According to LDA, L12 Pd3V (remark: doubtful) has a mean magnitude of the group velocity on the Fermi surface of 2.017 10⁵ m/s.